Ag<sub>2</sub>HF<sub>3</sub> in P-1 by the Wannier-Mott model (on r²SCAN's masses and permittivity) → Wannier exciton Bohr radius a<sub>X</sub> 2.7 Å, Wannier-Mott exciton binding energy 0.823 eV
Ba<sub>2</sub>Bi<sub>2</sub>Sb (barium bismuth antimonide) in Imm2 by r²SCAN+rVV10 → formation energy from the elements -0.99 eV atom⁻¹
YAg2Hg in Pmmn by r²SCAN+rVV10 → volume per atom 20.5 Å^3/atom
Cs<sub>2</sub>SO<sub>4</sub> (cesium sulfate) in Fddd by r²SCAN → computed band gap 5.25 eV